transition-state theory on HSE06-D3(BJ)//r2SCAN+rVV10 run on amorphous SiO₂ with 4.1×10¹⁴ OH/cm², MoO2Br2 adsorbed on a full inhibitor layer of (dimethylamino)trimethylsilane (bound by SiMe3(NMe2) + H* → SiC3H9* + C2H7N; 2.8 per nm²), 1.45 nm² cell, gas at 10 Pa (remark: not checked against measurements; one patch of a glass that a learned potential made; the slab has a lower form; with estimated vibrations) finished: log10 of the equilibrium fractional coverage by the intact molecule at 400 °C, ignoring reactions = -9.2